Simulation summary

When W3MoS8 [Pmm2] is calculated with GFN1-xTB (tight binding), the CBM effective mass is 0.82 m0.

Experiment gives TiAs (P63/mmc) a formation enthalpy of -35.8 kcal/mol (298 K). When TiAs [F-43m] is calculated with DFT-PBEsol, the formation energy per atom is -0.23 eV atom⁻¹.

When LaNbSe4 [I41/a] is calculated with optB88-vdW, the calculated band-gap energy is 0.73 eV.

When InGaAl2Se6 [R3] (-1% uniaxial strain along [11-20]) is calculated with r2SCAN+D3(BJ), the calculated direct band gap is 0.923 eV.

When SeSi3O8 [C2] is calculated with DFT-PBEsol (remark: doubtful), the hole effective mass m_h* harmonically averaged over directions is 2.946 m0.

When PtCoOSe [R3m] (-2.4% isotropic strain within the (10-10) plane) is calculated with DFT-PBE (remark: doubtful), the ΔE vs. the undeformed cell is 15.81 meV per atom.

We ran DFT-PBE on Sc2BiFeO6 [Cm] ((001)-plane biaxial strain: +2%, cell clamped out of plane) and found that its maximum atom-resolved spin moment is 4.297 Bohr magnetons.

We ran rev-vdW-DF2 on ordered W0.5Mo0.5Te2 [P-6m2] and found that its K_0 is 39 GPa.